Calculations on OsBiO₄ (space group No. 15) with r²SCAN yield a theoretical band gap of 0.45 eV. With HSE06, we obtain for Th₂ScPN₂S (space group No. 160) a theoretical band gap of 1.91 eV. With r²SCAN+rVV10, we obtain for Zn₃Fe₃As₄ (space group No. 25) a theoretical band gap of 0.00 eV. Calculations on BaLiAs (space group No. 187) with HSE06 yield a theoretical band gap of 1.22 eV.